Task: estimate the r2SCAN meta-GGA result for CsVWO₆ (space group P1).
Answer: static dielectric constant 53.9

Q: What does HSE06 hybrid DFT give for NaO2H (space group Cm)?
A: The static dielectric constant is 6.8.

Task: estimate the r2SCAN meta-GGA result for Sr₃Ga₂N₄ (space group Pnna).
Answer: static dielectric constant 22.0

Q: What does HSE06 hybrid DFT give for bismuth orthoborate (BiBO₃) (space group P2₁/c)?
A: The static dielectric constant is 15.4.

Task: estimate the r2SCAN meta-GGA result for Li₅ReN₄ (space group Pmmn).
Answer: static dielectric constant 8.0

Task: estimate the r2SCAN meta-GGA result for niobium oxyphosphate (NbO(PO₄)) (space group Cc).
Answer: static dielectric constant 12.2

Task: estimate the r2SCAN meta-GGA result for Ca₄GeN₄ (space group P2₁/c).
Answer: static dielectric constant 15.1

Q: What does r2SCAN meta-GGA give for MgTiO(PO₄)F (space group P2₁2₁2₁)?
A: The static dielectric constant is 17.4.

Task: estimate the r²SCAN+rVV10 result for GeOS (space group Cmc2₁).
Answer: static dielectric constant 7.0

Q: What does r2SCAN meta-GGA give for lithium indium oxide (LiInO₂) (space group I4₁/amd)?
A: The static dielectric constant is 21.7.

Task: estimate the r2SCAN meta-GGA result for barium metaniobate (BaNb₂O₆) (space group P4).
Answer: static dielectric constant 158.7
In the lab, BaNb2O6 (orthorhombic) shows a static permittivity of 30 (ceramic, microwave frequency).

Task: estimate the r2SCAN meta-GGA result for Nd₈Ti₈O₁₉Se₉ (space group Pm).
Answer: static dielectric constant 79.0

Task: estimate the r2SCAN meta-GGA result for LiLaTa₂O₇ (space group I-4m2).
Answer: static dielectric constant 36.4

Task: estimate the r²SCAN+rVV10 result for Li4Tl2BeCl12 (space group P1).
Answer: static dielectric constant 10.1

Task: estimate the r²SCAN+rVV10 result for NaCl (space group F-43m).
Answer: static dielectric constant 3.4
Measurements on NaCl (halite, Fm-3m) find a static permittivity of 5.9 (at 1 MHz).

Q: What does r²SCAN+rVV10 give for RbICl (space group I4/mmm)?
A: The static dielectric constant is 7.5.

Q: What does r2SCAN meta-GGA give for wurtzite magnesium selenide?
A: The static dielectric constant is 6.7.

Task: estimate the r2SCAN meta-GGA result for Y2OS2 (space group P21/c).
Answer: static dielectric constant 16.6

Task: estimate the r²SCAN+rVV10 result for KLiBe₂F₆ (space group I4).
Answer: static dielectric constant 4.0

Q: What does r2SCAN meta-GGA give for half-Heusler LiCdP (space group F-43m)?
A: The static dielectric constant is 16.5.

Task: estimate the r²SCAN+rVV10 result for RaSrMg₂S₄ (space group Cm).
Answer: static dielectric constant 11.5

Q: What does HSE06 hybrid DFT give for NaLuO₂ (space group R-3m)?
A: The static dielectric constant is 13.4.

Task: estimate the r2SCAN meta-GGA result for RbAu₃Se₂ (space group P-3m1).
Answer: static dielectric constant 9.5

Task: estimate the r2SCAN meta-GGA result for magnesium iodate (Mg(IO₃)₂) (space group P2₁).
Answer: static dielectric constant 6.8

Q: What does r²SCAN+rVV10 give for TaNS (space group Pmmn)?
A: The static dielectric constant is 44.0.

Q: What does r²SCAN+rVV10 give for YBi₂O₄I (space group P4/mmm)?
A: The static dielectric constant is 23.2.

Q: What does r²SCAN+rVV10 give for ScPdAs (space group F-43m)?
A: The static dielectric constant is 19.4.

Task: estimate the r2SCAN meta-GGA result for barium fluoride (BaF₂) (space group P-62m).
Answer: static dielectric constant 11.3
Measurements on BaF2 (fluorite, Fm-3m) find a static permittivity of 7.33 (single crystal, at 1 MHz).

Task: estimate the r²SCAN+rVV10 result for SrAs (space group P-62m).
Answer: static dielectric constant 11.4

Q: What does HSE06 hybrid DFT give for Ba2B3S6Cl (space group R32)?
A: The static dielectric constant is 6.3.

Q: What does HSE06+D3 give for claudetite (arsenic(III) oxide)?
A: The static dielectric constant is 6.9.
In experiments on As2O3 (senarmontite type, Fd-3m), the static permittivity is 3.3.

Task: estimate the DFT (PBEsol) result for K₂TlInTe₄ (space group I-42m).
Answer: static dielectric constant 15.0